First-principles data

In-for-Ru substitution in amorphous Ru₇₂B₂₈, mean over sites by RPBE on r2SCAN geometries (remark: not checked against measurements; a learned potential made the glass; only 1 site gave a value; sites were chosen for an easy hop of the host's atom) => Em (hop into adjacent Ru vacancy) 0.30 eV
Sb on Ru's site in amorphous Ru50Zr50, mean over sites by RPBE on r2SCAN geometries (remark: not checked against measurements; a learned potential made the glass; sites were chosen for an easy hop of the host's atom) => Em (hop into adjacent Ru vacancy) 0.85 eV